Formula, Symmetry, Case, Method, Remark, Result
ScIn2GaO6, R3, -2% biaxial strain in the (0001) plane, DFT-r2SCAN, -, CBM effective mass 0.30 mₑ
BiSbSe3, -, ultrathin sheet, WC, doubtful, electron affinity 5.01 eV